{"formula": "OH-terminated a-Al₂O₃, 7.2 OH/nm²", "case": "etch step HCl(g) → Cl (held as an anion, near the surface but with no covalent bond to it) + H (on 1 OH) (HCl splitting its H-Cl bond, starting over Al and O), simulation cell with a 1.11 nm² cross-section parallel to the surface", "xc": "rev-vdW-DF2//r2SCAN+rVV10", "remark": "not checked against measurements; one patch of a glass that a learned potential made; the surface is metastable, as it has a lower form", "adsorption energy before reaction (negative if bound) [eV]": -0.48, "reaction energy (from the separated reactants to the product) [eV]": -1.10}